DFT results

With HSEsol, we obtain for the (100) Y2NBi surface in P4/nmm (thickness t = 4.5 Å) a calculated minimum direct band gap of 1.255 eV.

With HSEsol, we obtain for the (110) CuGaOS surface in P2_1/c (thickness t = 8.9 Å) a calculated minimum direct band gap of 2.322 eV.